Simulation summary

compound  space group  case  method  remark  result
4H-SiC  P63mc  vanadium (V, which isn't a vacancy) on Si's site, 4H polytype, charge 0, spin 1/2, on the quasi-cubic site of Si, about Cs symmetry  HSE06 hybrid DFT  -  net spin on all the C atoms -0.07 electrons; net spin on all the Si atoms 0.06 electrons; net spin on all the V atoms 1.02 electrons
diamond-cubic Ge  Fd-3m  C on Ge's site next to a vacancy of Ge, at the measured lattice, charge -1, spin 1/2, about Cs symmetry  r2SCAN on HSE06 geometries  sensitive to the k-mesh  net spin on all the C atoms 0.58 electrons; net spin on all the Ge atoms 0.42 electrons